{"compound": "CaZrP2O8", "space_group": "C2/m, No. 12", "method": "DFT-PBEsol", "bulk modulus [GPa]": 67}
{"compound": "ordered Sr0.5Ca0.5SiN", "space_group": "P2_1/m, No. 11", "method": "PET-OMat-S (machine-learned potential)", "elastic Debye temperature [K]": 451.3}
{"compound": "Sr2Pt3PdAl4", "space_group": "P-4m2, No. 115", "system": "neutral antisite Pt on the Al sublattice (Pt_Al) (site 1 of 3), 30-atom supercell, elemental reference states", "method": "DFT (r2SCAN)", "formation energy [eV]": 0.77}
{"compound": "ordered Zr0.25Ti0.75Fe", "space_group": "P4/mmm, No. 123", "system": "neutral antisite Zr on the Ti sublattice (Zr_Ti) (site 2 of 3), 32-atom supercell, elemental reference states", "method": "DFT-PBEsol", "formation energy [eV]": 0.63}
{"compound": "ordered HfVS2Te1.5Se0.5", "system": "2D slab", "method": "rVV10", "remark": "doubtful", "work function [eV]": 5.27}
{"compound": "FrScSe2", "space_group": "P6_3/mmc, No. 194", "method": "DFT-PBEsol", "shear modulus (Hill average) [GPa]": 25.13, "Young's modulus (Hill average) [GPa]": 62.97, "elastic constant C11 [GPa]": 70.67, "elastic constant C12 [GPa]": 25.62, "elastic constant C13 [GPa]": 24.99}
{"compound": "Ta15PbW16", "space_group": "I4mm, No. 107", "method": "optB88-vdW", "density of states within about 0.4 eV of the Fermi level [states/eV per atom]": 0.697}
{"compound": "ScGeSe", "space_group": "P4/nmm, No. 129", "method": "rev-vdW-DF2", "density of states within about 0.2 eV of the Fermi level [states/eV per atom]": 0.393}
{"compound": "MgZr3N", "space_group": "Cmcm, No. 63", "system": "neutral Zr vacancy (V_Zr) (15-fold site), 30-atom supercell, elemental reference states", "method": "DFT (r2SCAN)", "formation energy [eV]": 3.54}
{"compound": "IrIn2O6", "space_group": "P4_2/mnm, No. 136", "system": "(001) slab, 4.9 Å thin film", "method": "DFT-PBEsol", "density of states within about 0.2 eV of the Fermi level [states/eV per atom]": 0.703, "largest spin moment on one atom [μB]": 0.000}
{"compound": "thortveitite (Sc2Si2O7)", "space_group": "C2/m", "system": "V substituting for Si, 1 in 8", "method": "hybrid DFT (HSE06)", "calculated widest gap near the Fermi level [eV]": 3.055, "calculated gap between filled and empty levels [eV]": 3.055, "net spin moment of the cell [μB]": 1, "largest spin moment on one atom [μB]": 0.788}
{"compound": "V10Ge7", "space_group": "P-31m, No. 162", "system": "substitutional In on the Ge site (In_Ge) (12-fold site), sublattice concentration 1/14", "method": "DFT (r2SCAN)", "lattice constant a [Å]": 7.397, "lattice constant c [Å]": 5.039, "mean distance from the doped site to its 12 nearest neighbours [Å]": 2.787, "change in volume per atom [%]": 1.540}
{"compound": "Ti3WAl2C2", "space_group": "P3m1, No. 156", "system": "(11-20) slab, 7.5 Å thin film", "method": "HSE03", "work function [eV]": 3.38}
{"compound": "NaLi2CoF6", "space_group": "R3, No. 146", "method": "DFT-PBEsol", "lattice constant a [Å]": 5.151, "lattice constant c [Å]": 14.11}
{"compound": "CaRuGa2", "space_group": "R-3m", "method": "WC", "density of states within about 0.2 eV of the Fermi level [states/eV per atom]": 0.436, "mean Fermi velocity [10⁵ m/s]": 5.603}
{"compound": "B2 BaTe", "method": "DD-r2SCANH", "calculated widest gap near the Fermi level [eV]": 1.852, "calculated gap between filled and empty levels [eV]": 1.852}
{"compound": "Rb4Mg4BiAs3", "space_group": "I4mm, No. 107", "method": "SCAN+rVV10", "remark": "doubtful: it includes the strain energy of another functional's geometry", "energy of mixing from RbMgAs and RbMgBi in the P4/nmm structure [meV/atom]": 17.76}
{"compound": "Te", "space_group": "Pm-3m, No. 221", "system": "substitutional I (I_Te), sublattice concentration 1/64", "method": "DFT (LDA)", "density of states within about 0.4 eV of the Fermi level [states/eV per atom]": 0.587}
{"compound": "CaIrSn", "space_group": "P31m, No. 157", "system": "substitutional In on the Sn site (In_Sn), sublattice concentration 1/9", "method": "DFT (r2SCAN)", "lattice constant a [Å]": 7.207, "lattice constant c [Å]": 4.287, "mean distance from the doped site to its 12 nearest neighbours [Å]": 3.121, "change in volume per atom [%]": 0.143}
{"compound": "GeBiSbTe4", "space_group": "P2, No. 3", "system": "neutral Te self-interstitial (Te_i), 28-atom supercell, elemental reference states", "method": "DFT (r2SCAN)", "formation energy [eV]": 1.04}
{"compound": "Ca6InO8", "space_group": "Fm-3m, No. 225", "system": "neutral interstitial H (H_i), 30-site supercell", "method": "DFT-PBEsol", "density of states within about 0.4 eV of the Fermi level [states/eV per atom]": 0.507}
{"compound": "ZrSnS4", "space_group": "P2_1, No. 4", "system": "(100) slab, 6.2 Å thin film", "method": "DFT (r2SCAN)", "surface energy [J/m²]": 0.20}
{"compound": "Sc4IrZn3", "space_group": "P4/mmm, No. 123", "method": "hybrid DFT (HSE06)", "density of states within about 0.4 eV of the Fermi level [states/eV per atom]": 0.463}
{"compound": "YPtSi2", "space_group": "P2_1/m, No. 11", "system": "neutral antisite Pt on the Si sublattice (Pt_Si) (3-fold site), 32-atom supercell, elemental reference states", "method": "PET-OMAD-S (machine-learned potential)", "formation energy [eV]": -0.60}